[r²SCAN] tetragonal Cr6CoRh in P-4m2 (remark: doubtful): density of states N(E) averaged over approximately EF ± 0.4 eV = 0.946 states/eV per atom, spin polarisation in the vicinity of the Fermi level = 11.82 %, largest single-site spin moment (m_max) = 1.938 μ_B
[r2SCAN+SOC] trigonal Sn4Si7C in P3m1: cell volume per atom = 23 A^3/atom
[GGA-PBEsol] orthorhombic Ba5ZnCd5 in Amm2, under biaxial strain of +2% in the (001) plane, other dimensions fixed: density of states N(E) averaged over approximately EF ± 0.4 eV = 0.891 states/eV per atom, strain energy per atom = 4.652 meV atom⁻¹, average in-plane stress (tensile positive) = 1.060 GPa
[r²SCAN] orthorhombic InAl3P3N in Pmm2: cell volume per atom = 18 A^3/atom
[r²SCAN] tetragonal SrFeSn2Ge in I4mm: crystallographic density Dx = 6.352 g cm⁻³, average nearest-neighbor distance ⟨dNN⟩ = 2.637 Å, length of lattice vector a = 4.701 Å, unit-cell edge length c = 10.73 Å, mean Fe-site bond distance (CN = 5) = 2.530 Å
[SevenNet-0 (machine-learned potential)] orthorhombic Pt3Rh2Al in Cmmm, keeping the Pt3Cu2Al lattice: modulus of rigidity (Hill average) = 46.43 GPa, VRH Young's modulus = 132.1 GPa, ν_VRH = 0.422, longitudinal acoustic velocity (polycrystalline average) = 4.633 km s⁻¹, transverse sound velocity vt of the polycrystalline aggregate = 1.698 km s⁻¹, elastic-constant Debye temperature TD = 237.8 K
[r²SCAN] cubic Pd4CuIn in F-43m (remark: without LO-TO splitting): highest Γ-point phonon frequency = 338 cm⁻¹
[GGA-PBEsol] HfZrCoSi2 in I-4m2 (remark: without LO-TO splitting): highest Γ-point phonon frequency = 512 cm⁻¹
[rSCAN] trigonal PtNiCu2Al6 in P3m1: density of states N(E) averaged over approximately EF ± 0.2 eV = 0.175 states/eV per atom
[SCAN] hexagonal NiCu6Ge in P-6m2, keeping the PdCu6Ge lattice: density of states N(E) averaged over approximately EF ± 0.2 eV = 0.362 states/eV per atom
[SevenNet-0 (machine-learned potential)] hexagonal Hf2Sn in P6_3/mmc: softest optical mode frequency at q = 0 (negative if unstable) = 25.09 cm⁻¹
[rev-vdW-DF2] orthorhombic Pb2SnS3 in Amm2, [001] axis strained uniaxially by -1%: calculated direct band gap = 0.804 eV
[BEEF-vdW] tetragonal Sc5FeTe4 in I4/m, pressure: 0.5 GPa: density of states N(E) averaged over approximately EF ± 0.2 eV = 0.592 states/eV per atom, spin polarisation in the vicinity of the Fermi level = 48.09 %, largest single-site spin moment (m_max) = 0.150 μ_B
[r²SCAN] MgCd2ZnTe4 in R3m, -2.25% biaxial strain in the (0001) plane: directional harmonic mean hole mass ⟨1/mh*⟩⁻¹ = 0.341 m0, strain energy per atom = 8.475 meV atom⁻¹, average in-plane stress (tensile positive) = -1.780 GPa
[vdW-DF-cx] monoclinic Mg2Zn5STe6 in Cm: directional harmonic mean hole mass ⟨1/mh*⟩⁻¹ = 0.397 m0
[r2SCAN+D3(BJ)] monoclinic Ta2ReTe3S3 in Cm: calculated energy gap = 0.0 eV
[rev-vdW-DF2] tetragonal Ti4O4TeS3 in I4mm (remark: doubtful: the gap is so narrow that the bands may be inverted): me* = 1.71 m0
[rVV10] monoclinic C12H8AgN5Se3 in C2 (remark: doubtful): me* = 0.64 m0
[r²SCAN] tetragonal Ag4Si3 in I4mm, keeping the Ag4Al3 lattice (remark: doubtful): density of states N(E) averaged over approximately EF ± 0.2 eV = 0.364 states/eV per atom
[PET-OMAD-S (machine-learned potential)] Ni3Pd3Sn2 in P21/m, +3% shear strain between [001] and [010]: strain energy per atom = 2.291 meV atom⁻¹, shearing stress = 1.701 GPa
[GGA-PBEsol] trigonal CaZnTeSO8 in P3m1: calculated energy gap = 2.2 eV
[r²SCAN] triclinic Fe9O10 in P-1 (remark: not the ground state): formation energy = -1.4 eV per atom
[r²SCAN] tetragonal Y2BiO2 in I4/mmm, pressure: 5 GPa: density of states N(E) averaged over approximately EF ± 0.2 eV = 0.114 states/eV per atom
[LDA+SOC] tetragonal CdPtPd2 in P4/mmm: density of states N(E) averaged over approximately EF ± 0.2 eV = 0.969 states/eV per atom, avg. Fermi velocity vF = 3.467 10⁵ m/s